Simulation summary

[r²SCAN] B2Be3Ga2S9 (P1, triclinic), Li_i defect: single-atom lithium binding energy in the host = 0.56 eV, voltage for inserting one lithium atom = 0.56 V, volume change on inserting one Li atom = 15.0 Å^3, change in total magnetic moment of the cell on adding one Li atom = 1 Bohr magnetons